Calculated properties

Task: estimate the r2SCAN+D3(BJ) result for Na2SnO3 (C2/c).
Answer: enthalpy of formation -1.87 eV atom⁻¹
Measurements on Na2SnO3 (phase not stated) find a formation enthalpy of -276 kcal/mol, or -1.99 eV/atom (298 K).

Q: What does HSE give for Ca3Hf2ZrN6 (C2/m)?
A: The enthalpy of formation is -1.63 eV atom⁻¹.

Q: What does PBEsol+D3 give for Li2KP (No. 166) (remark: doubtful: it includes the strain energy of another functional's geometry)?
A: The enthalpy of formation is -0.56 eV atom⁻¹.

Task: estimate the HSE result for Bi3Y3La3Te2Se (No. 8).
Answer: enthalpy of formation -1.52 eV atom⁻¹

Q: What does GGA-PBEsol give for In2AgS3I (No. 8)?
A: The enthalpy of formation is -0.51 eV atom⁻¹.

Q: What does MACE-MPA-0 (machine-learned potential) give for ZrPtAg2 (Cmcm)?
A: The enthalpy of formation is -0.40 eV atom⁻¹.

Q: What does DFT-LDA give for PtWTaTi (No. 216)?
A: The enthalpy of formation is -0.39 eV atom⁻¹.

Task: estimate the GGA-PBEsol result for VMo (Pm-3m) (1 + 1 superlattice).
Answer: enthalpy of formation -0.13 eV atom⁻¹

Task: estimate the HSE result for ZnCdMg2O4 (No. 121).
Answer: enthalpy of formation -1.97 eV atom⁻¹

Q: What does r2SCAN+SOC give for AlAg2Zn2 (No. 139)?
A: The enthalpy of formation is 0.00 eV atom⁻¹.

Q: What does RPA@r2SCAN give for HfSSe (No. 164)?
A: The enthalpy of formation is -1.66 eV atom⁻¹.

Q: What does GGA-PBEsol give for Na2Te5 (No. 12)?
A: The enthalpy of formation is -0.36 eV atom⁻¹.

Task: estimate the SCAN result for Cu2LaBaAs2 (No. 164) (remark: doubtful: it includes the strain energy of another functional's geometry).
Answer: enthalpy of formation -0.96 eV atom⁻¹

Q: What does r²SCAN give for AlSc3C (No. 194)?
A: The enthalpy of formation is -0.61 eV atom⁻¹.

Task: estimate the HSE result for MgRb2SiTe4 (No. 121).
Answer: enthalpy of formation -0.84 eV atom⁻¹

Q: What does r²SCAN give for In4BP4Bi (Imm2)?
A: The enthalpy of formation is -0.01 eV atom⁻¹.

Q: What does r²SCAN give for MgCd5ZnTe7 (R3m)?
A: The enthalpy of formation is -0.63 eV atom⁻¹.

Task: estimate the GGA-PBEsol result for W2Mo2Si7Ge (I4mm).
Answer: enthalpy of formation -0.47 eV atom⁻¹

Q: What does optB86b-vdW give for PtPdRu2O8 (No. 71) (remark: doubtful: it includes the strain energy of another functional's geometry)?
A: The enthalpy of formation is -0.95 eV atom⁻¹.

Task: estimate the r2SCAN+D3(BJ)-ATM result for Sr6Te2S3Se (No. 5).
Answer: enthalpy of formation -2.32 eV atom⁻¹

Q: What does MACE-MPA-0 (machine-learned potential) give for BiTaCs2O6 (No. 225)?
A: The enthalpy of formation is -1.83 eV atom⁻¹.

Task: estimate the HSE result for SnPb2MgTeS3 (No. 6).
Answer: enthalpy of formation -0.65 eV atom⁻¹

Q: What does PET-OMAD-S (machine-learned potential) give for CaCu2Ga3 (P6/mmm)?
A: The enthalpy of formation is -0.34 eV atom⁻¹.

Q: What does MACE-MPA-0 (machine-learned potential) give for Cu3K2RbP2 (No. 166)?
A: The enthalpy of formation is -0.32 eV atom⁻¹.

Q: What does r²SCAN give for Zn3Ca2 (No. 71)?
A: The enthalpy of formation is -0.28 eV atom⁻¹.

Task: estimate the vdW-DF-cx result for Pt3Te5Se (R3).
Answer: enthalpy of formation -0.37 eV atom⁻¹

Task: estimate the GGA-PBEsol result for Sr3OTe2 (No. 164).
Answer: enthalpy of formation -1.87 eV atom⁻¹

Q: What does GGA-PBEsol give for Sr2RuAuSi2 (P-4m2)?
A: The enthalpy of formation is -0.48 eV atom⁻¹.

Q: What does HSE give for LaRhPb3 (I4mm)?
A: The enthalpy of formation is -0.50 eV atom⁻¹.

Q: What does GGA-PBEsol give for SnLaCd (No. 194)?
A: The enthalpy of formation is -0.61 eV atom⁻¹.

Task: estimate the PET-OMat-S (machine-learned potential) result for CoMn2B2 (No. 65).
Answer: enthalpy of formation -0.36 eV atom⁻¹

Task: estimate the PET-OMat-S (machine-learned potential) result for Sc2NS (No. 194).
Answer: enthalpy of formation -1.92 eV atom⁻¹